- In₃BP₄ (P4̄m2): GFN1-xTB (tight binding) bulk modulus 81 GPa
- ScIn₂AlN₄ (C2/m): WC calculated smallest direct gap 1.824 eV